Simulation summary

Within RPBE, Mn diffusion along the coincidence interface of Cu(111) with N-terminated wurtzite AlN(000-1) (periodic interface cell with 13:9 surface cells, 13.9° between the lattices, AlN strain -2.2% × -2.2%) (remark: the same calculation in r2SCAN missed its lab check; an idealized interface; the cell's two interfaces act on each other across the thin layer) is found to have an energy of the substitutional Mn above the most stable state of Mn there of 0.00 eV and an energy of the pair of substitutional Mn and a vacancy on Cu sites above the most stable state of Mn there of 0.16 eV.

Within DFT-PBEsol, Mn diffusion along the coincidence interface of Rh(111) with β-Si3N4(0001) (matched at 25:3 surface cells, rotated by 30°, Si3N4 strained by 2% and 2%) (remark: the same calculation in r2SCAN missed its lab check; an idealized interface) is found to have an energy of the substitutional Mn above the most stable state of Mn there of 0.00 eV, an energy of the pair of substitutional Mn and a vacancy on Rh sites above the most stable state of Mn there of 0.68 eV and an energy of the Mn interstitial or interstitialcy above the most stable state of Mn there of 0.68 eV.

Within DFT-PBEsol, Mn diffusion in bulk fcc Rh (remark: the same calculation in r2SCAN missed its lab check) is found to have an energy of the substitutional Mn above the most stable state of Mn there of 0.00 eV and an energy of the pair of substitutional Mn and a vacancy on Rh sites above the most stable state of Mn there of 2.03 eV.